Simulation summary

Q: What does r²SCAN give for a (10-10) slab of Cu$_3$MoAsSe$_3$ (space group R3m) (remark: may be polar)?
A: The surface energy per unit area is 0.68 J/m^2.